At the r2SCAN meta-GGA level, CdMgSSe in P$\bar{4}$m2, tetragonal shows a hole mass (harmonic mean over directions) of 0.497 m_e.
At the r²SCAN-L level, AgGaSO$_{5}$ in C2/c, monoclinic shows a hole mass (harmonic mean over directions) of 3.601 m_e.
At the HSE06+D3(BJ) level, ZnCdAl$_{2}$Cl$_{8}$ in P1, triclinic (remark: doubtful) shows a hole mass (harmonic mean over directions) of 2.846 m_e.
At the r2SCAN meta-GGA level, Na$_{2}$PdS$_{2}$ in Cmc2$_{1}$, orthorhombic shows a hole mass (harmonic mean over directions) of 1.706 m_e.
According to DFT-LDA, Au2TlBiCl6 in R-3 (remark: doubtful) has a hole mass (harmonic mean over directions) of 1.771 m_e.
At the PBEsol+D3(BJ) level, CsRbTeF$_{6}$ in P3, trigonal (remark: doubtful) shows a hole mass (harmonic mean over directions) of 6.804 m_e.
According to r2SCAN meta-GGA, Y$_{4}$S$_{5}$Te in C2/m, monoclinic has a hole mass (harmonic mean over directions) of 0.614 m_e.
At the r²SCAN+D3(BJ)-ATM level, ZnCdGeSe4 in I-4 (remark: doubtful) shows a hole mass (harmonic mean over directions) of 0.796 m_e.
At the DFT (PBEsol) level, Ba$_{2}$LuO$_{3}$Cl in P4/nmm, tetragonal shows a hole mass (harmonic mean over directions) of 1.431 m_e, a shear modulus (Hill average) of 36.40 GPa, a Young's modulus (Hill average) of 93.55 GPa, an elastic constant C11 of 136.9 GPa and an elastic constant C12 of 60.51 GPa.
At the HISS level, CdHg$_{2}$ZnSTe$_{3}$ in Amm2, orthorhombic shows a hole mass (harmonic mean over directions) of 0.163 m_e and an energy of mixing from Cd3ZnSTe3 and Hg3ZnSTe3 in the Amm2 structure of 10.17 meV/atom.
At the DFT (PBEsol) level, InScO$_{3}$ in R32, rhombohedral shows a hole mass (harmonic mean over directions) of 1.396 m_e, a shear modulus (Hill average) of 69.91 GPa, a Young's modulus (Hill average) of 185.3 GPa, an elastic constant C11 of 294.6 GPa and an elastic constant C12 of 154.3 GPa.
At the OFR2 level, InB$_{3}$N$_{4}$ in Cm, monoclinic (remark: doubtful) shows a hole mass (harmonic mean over directions) of 0.602 m_e.
According to DFT (PBEsol), MgGa$_{2}$Se$_{2}$Te$_{2}$ in C2, monoclinic has a hole mass (harmonic mean over directions) of 0.268 m_e, a shear modulus (Hill average) of 17.22 GPa, a Young's modulus (Hill average) of 43.99 GPa, a Poisson's ratio (Hill average) of 0.277 and a longitudinal speed of sound in a polycrystal of 3.393 km/s.
At the DFT (PBEsol) level, HfTiN$_{2}$S in I4mm, tetragonal shows a hole mass (harmonic mean over directions) of 0.465 m_e, a shear modulus (Hill average) of 26.35 GPa, a Young's modulus (Hill average) of 74.31 GPa, an elastic constant C11 of 180.3 GPa and an elastic constant C12 of 118.9 GPa.
At the r2SCAN meta-GGA level, MgZn$_{3}$Se$_{2}$Te$_{2}$ in Amm2, orthorhombic shows a hole mass (harmonic mean over directions) of 0.302 m_e.
At the SCAN level, Be$_{2}$CdS$_{2}$Se in Cmc2$_{1}$, orthorhombic shows a hole mass (harmonic mean over directions) of 0.445 m_e.
At the DFT (PBEsol) level, CaSn2Te3 in Immm (remark: doubtful) shows a hole mass (harmonic mean over directions) of 0.094 m_e.
According to r2SCAN meta-GGA, SrSnO$_{2}$ in Pmmn, orthorhombic has a hole mass (harmonic mean over directions) of 1.574 m_e.
At the r2SCAN meta-GGA level, LaNaOSe in P4/nmm (remark: doubtful) shows a hole mass (harmonic mean over directions) of 0.715 m_e.
According to r2SCAN meta-GGA, SrCaAl2Si2O8F2 in C2 (remark: doubtful) has a hole mass (harmonic mean over directions) of 3.040 m_e.
According to r2SCAN meta-GGA, KLaSe$_{2}$ in P6$_{3}$/mmc, hexagonal has a hole mass (harmonic mean over directions) of 1.186 m_e.
According to optB88-vdW, GaSBr in Pmn2$_{1}$, orthorhombic (remark: doubtful) has a hole mass (harmonic mean over directions) of 1.232 m_e.
At the TASK level, Mg$_{4}$ZnSe$_{5}$ in R$\bar{3}$m, rhombohedral shows a hole mass (harmonic mean over directions) of 0.648 m_e.
At the DFT (PBEsol) level, CaSnSeO$_{6}$ in P312, trigonal shows a hole mass (harmonic mean over directions) of 3.761 m_e, a shear modulus (Hill average) of 53.28 GPa, a Young's modulus (Hill average) of 137.2 GPa, an elastic constant C11 of 249.1 GPa and an elastic constant C12 of 119.0 GPa.
At the GLLB-SC level, SrMg$_{2}$AsP in P$\bar{3}$m1, trigonal (superlattice period 2 + 2) shows a hole mass (harmonic mean over directions) of 0.404 m_e.
According to AM05, Y$_{3}$Sc$_{2}$GaN$_{6}$ in P3m1, trigonal (remark: doubtful: the gap is so narrow that the bands may be inverted) has a hole mass (harmonic mean over directions) of 0.558 m_e.
At the r2SCAN meta-GGA level, Fr$_{2}$NaH$_{3}$ in I4/mmm, tetragonal shows a hole mass (harmonic mean over directions) of 2.351 m_e.
At the AK13 level, Lu$_{7}$InO$_{12}$ in Pm, monoclinic (remark: doubtful) shows a hole mass (harmonic mean over directions) of 2.585 m_e.
According to r²SCAN+D3(BJ), Cu$_{2}$TiCl$_{6}$ in R3, rhombohedral (remark: doubtful) has a hole mass (harmonic mean over directions) of 1.472 m_e.
At the WC level, SbAsO4 in I41/a shows a hole mass (harmonic mean over directions) of 0.958 m_e.
At the DFT (PBEsol) level, CaMgGe in F-43m shows a hole mass (harmonic mean over directions) of 1.060 m_e, a shear modulus (Hill average) of 30.74 GPa, a Young's modulus (Hill average) of 74.86 GPa, an elastic constant C11 of 98.34 GPa and an elastic constant C12 of 17.09 GPa.
At the DFT (PBEsol) level, Rb$_{2}$TlPO$_{4}$ in Imm2, orthorhombic (remark: doubtful) shows a hole mass (harmonic mean over directions) of 1.596 m_e.